| Compound | Case | Theory | d(N_ads–Rh_surf), shortest [angstrom] | r$_{max}$(N–H), adsorbate-internal bonds [angstrom] |
|---|---|---|---|---|
| NH$_{3}$* on Rh(211) at an EtCp precoverage of 1.7 nm⁻² | 1.78 nm² of surface per periodic cell | rev-vdW-DF2 | 2.15 | 1.03 |